Simulation summary

r2SCAN ΔSCF on r2SCAN+rVV10 geometries run on hydrogen-terminated silicon (110) with one hydrogen atom on each outermost silicon atom, Ru atom (bonded to 4 O) of intact adsorbed RuO4, coverage 0.80 per nm² (remark: not checked against measurements; at best metastable, as a reacted form is lower; a bond of the surface opens; less sure for a transition metal in a compound) finished: initial-state part of the Ru 3d5/2 shift (relative to Ru bonded to 4 O in gaseous RuO4) = -3.11 eV